Computed values

* Zn3MoN4 (Pmn21): hybrid DFT (HSE06) calculated smallest direct band-gap energy E<sub>g</sub>,dir 3.56 eV, calculated band gap including spin-orbit coupling 3.28 eV
* HgCdAsP<sub>3</sub> (C2): hybrid DFT (HSE06) calculated smallest direct band-gap energy E<sub>g</sub>,dir 0.95 eV
* elpasolite K<sub>2</sub>NaAlH<sub>6</sub>: hybrid DFT (HSE06) calculated smallest direct band-gap energy E<sub>g</sub>,dir 4.01 eV
* double perovskite Ca<sub>2</sub>AlNbO<sub>6</sub>: hybrid DFT (HSE06) calculated smallest direct band-gap energy E<sub>g</sub>,dir 5.25 eV, density 4.46 g/cc, decomposition energy ΔE<sub>d</sub> (compound minus competing phases) -12 meV/atom
* NaCa<sub>3</sub>Gd<sub>4</sub>Ti<sub>3</sub>Ta<sub>4</sub>NbO<sub>28</sub> (P1): hybrid DFT (HSE06) calculated smallest direct band-gap energy E<sub>g</sub>,dir 4.49 eV
* tetragonal perovskite TiSnO<sub>3</sub> (P4mm): hybrid DFT (HSE06) calculated smallest direct band-gap energy E<sub>g</sub>,dir 3.32 eV
* LiYH<sub>4</sub> (I4<sub>1</sub>/a): DFT (r2SCAN) calculated smallest direct band-gap energy E<sub>g</sub>,dir 3.21 eV
* silicon ditelluride (Ibam): DFT (r2SCAN) calculated smallest direct band-gap energy E<sub>g</sub>,dir 0.69 eV
* LuHgF<sub>5</sub> (P6<sub>3</sub>/m): PBE0 calculated smallest direct band-gap energy E<sub>g</sub>,dir 6.01 eV, density 5.64 g/cc
* Be<sub>2</sub>Ge<sub>5</sub>N<sub>8</sub> (P2<sub>1</sub>/m): hybrid DFT (HSE06) calculated smallest direct band-gap energy E<sub>g</sub>,dir 3.94 eV, calculated band gap including spin-orbit coupling 3.91 eV
* Sn<sub>3</sub>W<sub>4</sub>S<sub>11</sub> (P-3): hybrid DFT (HSE06) calculated smallest direct band-gap energy E<sub>g</sub>,dir 1.50 eV
* sulfur(IV) oxide (Imm2): HSE06+D3 calculated smallest direct band-gap energy E<sub>g</sub>,dir 5.01 eV, density 1.85 g/cc, decomposition energy ΔE<sub>d</sub> (compound minus competing phases) 24 meV/atom [measured: SO2 (phase not stated): density = 1.928 g/cm³ (82 K)]
* AgScS<sub>2</sub> (P-3m1): r2SCAN+rVV10 calculated smallest direct band-gap energy E<sub>g</sub>,dir 1.48 eV
* YBe<sub>3</sub>O<sub>3</sub>F<sub>3</sub> (R3): hybrid DFT (HSE06) calculated smallest direct band-gap energy E<sub>g</sub>,dir 7.14 eV, calculated band gap including spin-orbit coupling 7.13 eV
* K2CuV2O7 (P-421m): hybrid DFT (HSE06) calculated smallest direct band-gap energy E<sub>g</sub>,dir 3.65 eV
* CdZnO<sub>2</sub> (Pna2<sub>1</sub>): hybrid DFT (HSE06) calculated smallest direct band-gap energy E<sub>g</sub>,dir 1.60 eV